Calculations on the band of the Hf-Cl stretch of Cl bonded to Hf (mixed with the antisymmetric Zn-O stretch of O bonded to Hf and three Zn; one mode per cell) at the reacting site after the step HfCl4 → HfCl3* + Cl* on bare wz-ZnO(10-10) (1.3 nm² supercell) with PBEsol (remark: not checked against measurements; the product may have lower forms; less sure, as it couples to atoms that were held) yield an IR intensity per cell with the field normal to the surface of 8.8 km/mol.
Calculations on the barium-tungsten pair (BaHf–WHf) in monoclinic HfO2 (P21/c, monoclinic) (lowest-energy structure taken separately for each charge) with HSE06 (remark: the supercell may bias an open shell's anisotropy; not checked against measurements) yield a lowest eigenvalue of the elastic dipole tensor in charge state -2, with the Fermi level at the VBM (positive for lattice expansion) of 18.2 eV, an intermediate principal value of the elastic dipole tensor (positive = expansive) for charge state -2, Fermi level at the VBM of 22.6 eV and an elastic dipole tensor, max. principal value (q = -2, EF at VBM, > 0 for expansion) of 34.7 eV.
Calculations on an ordered monolayer of the alkyne C8H6 (R-C≡CH → RCC* + ½ H2, R = phenyl) on (111) face of bare aluminum (molecules packed at 3.63 per nm², 1 to a cell) with rev-vdW-DF2 (remark: not checked against measurements) yield a substrate work function before coating of 4.25 eV.
With detailed balance with unit sticking on r2SCAN+rVV10//rev-vdW-DF2, we obtain for Al(C2H5)2Cp adsorbed on Al-terminated Ni2Al3(10-11) (remark: the same calculation in rev-vdW-DF2 missed its lab check on binding energies; an adsorbate's ring lies on the surface, and has nearly left its metal; some starts fell apart, so it may be short-lived) a log₁₀ of the desorption rate coefficient in s⁻¹ at 200 °C of -4.0, a log₁₀ of the desorption rate coefficient in s⁻¹ at 300 °C of 0.0 and a log₁₀ of the desorption rate coefficient in s⁻¹ at 400 °C of 2.7.